DFT results

- YOI on Bi2Se3: r²SCAN+rVV10 binding energy between the layers 11.7 meV Å⁻², interlayer distance 3.62 Å, interface dipole -0.0997 eV
- rhombohedral MgPdF₆ (11-20) covered by β-TeO₃ (11-20), lattice match 4: r²SCAN+rVV10 with HSE06 band edges valence band lineup (TeO₃ measured from MgPdF₆) 0.636 eV, conduction band lineup (TeO₃ measured from MgPdF₆) -0.454 eV
- ML WSSe (S side down) in contact with Td-WTe₂: r²SCAN+rVV10 with HSE06 band edges (remark: this method failed a lab check: a barrier's change between two contacts, against spectra) electron Schottky barrier 0.570 eV, hole Schottky barrier 1.36 eV
- hexagonal CdSe (10-10) deposited on orthorhombic Al₂TiO₅ (011): r²SCAN+rVV10 work of separation 0.303 J m⁻², shortest film–substrate distance 2.47 Å, interface dipole 0.419 eV
- C49 ZrSi₂ (010) deposited on tetragonal BaZrN₂ (001): r²SCAN+rVV10 (remark: this method failed a lab check: work of separation) work of separation 1.08 J m⁻²
- Al (111) in contact with LaOCl (001) (matlockite type): r²SCAN+rVV10 (remark: this method failed a lab check: a work of adhesion's change between two substrates) work of separation 0.280 J m⁻², adhesion work (no more than twice the surface energy of the metal) 0.277 J m⁻², wetting angle θ 137 °
- tetragonal AgInS₂ (101) covered by orthorhombic Cu₂SnTe₃ (010): r²SCAN+rVV10 with HSE06 band edges (remark: this method failed a lab check: a barrier's change between two metals on one substrate) electron Schottky barrier 0.0297 eV, hole Schottky barrier 1.42 eV
- hexagonal CdS (10-10) covered by tetragonal BaTiO₃ (100): r²SCAN+rVV10 with HSE06 band edges valence band lineup (BaTiO₃ measured from CdS) -1.44 eV, conduction band lineup (BaTiO₃ measured from CdS) -0.349 eV
- vertical ZrSe₂/SnS₂ heterostructure of monolayers: r²SCAN+rVV10 with HSE06 band edges conduction band lineup (ZrSe₂ measured from SnS₂) -0.00255 eV
- YCu₆Ge₂ (P4/mmm, tetragonal), (103) facet: r²SCAN work function Φ 4.26 eV
- tetragonal Nb₅Se₄ (100) deposited on fluorite CaF₂ (111): r²SCAN+rVV10 (remark: this method failed a lab check: work of separation) work of separation 0.200 J m⁻²
- P6/mmm YSi2(10-10) on Fm-3m Cu(111), fit 2: r²SCAN+rVV10 work of separation 2.59 J m⁻², shortest film–substrate distance 2.19 Å, ΔΦ (YSi₂ relative to Cu) -0.280 eV